Calculated properties

Within PBEsol ΔSCF on HSE06+D3(BJ) geometries, an O atom (bonded to 3 Al at 1.72 to 1.82 Å; 2.4 Å from the defect's centre; 2.6 Å into the amorphous Al2O3 from the interface) at an O dangling bond (backed by one Al) (charge -1; 1.3 Å into the amorphous Al2O3 from the interface) in a stack of amorphous Al2O3 on single-layer MoS2 (remark: atoms' shifts narrowly missed their lab check; one small model of the interface) is found to have an O 1s binding energy shift with respect to the same atom without the defect of -1.57 eV, an O 1s ΔBE, initial-state part (with defect minus without, same atom) of -1.58 eV and a ΔEB^final(O 1s), screening term only, vs. the same atom without the defect of 0.01 eV.

An O atom (neighbours In at 2.03 Å (which has 6 O), In at 2.08 Å (6 O), Zn at 2.11 Å (5 O), In at 2.27 Å (6 O)) in amorphous multicomponent oxide with In, Ga and Zn cations in a mole ratio of 5:1:3 (no defects, quench #2) was studied in r2SCAN ΔSCF (remark: not checked against measurements; a learned potential made the glass), where its ΔBE(O 1s) relative to the O mean in the defect-free film equals 0.07 eV.

An O atom (bonded to 2 Hf at 2.05 to 2.09 Å and 1 La at 2.25 Å; bonded to the added La; 2.0 Å into the monoclinic HfO2 from the interface) at an O vacancy with 2 La in place of 2 Hf beside it (charge 0; 0.9 Å into the monoclinic HfO2 from the interface) in a stack of m-HfO2(001) on a-SiO2 was studied in PBEsol ΔSCF on HSE06 geometries (remark: atoms' shifts narrowly missed their lab check; one small model of the interface; includes a wider rearrangement of the stack), where its O 1s binding energy shift with respect to the same atom without the defect equals -0.05 eV, its O 1s ΔBE, initial-state part (with defect minus without, same atom) equals -0.01 eV and its ΔEB^final(O 1s), screening term only, vs. the same atom without the defect equals -0.04 eV.

Within r2SCAN ΔSCF, an O atom (neighbours Zn at 1.96 Å (which has 4 O), Zn at 2.00 Å (5 O), In at 2.16 Å (6 O), In at 2.18 Å (6 O)) in amorphous oxide of In and Zn in the atomic ratio 1:5 (no defects, quench #1) (remark: not checked against measurements; a learned potential made the glass) is found to have a ΔBE(O 1s) relative to the O mean in the defect-free film of -0.27 eV.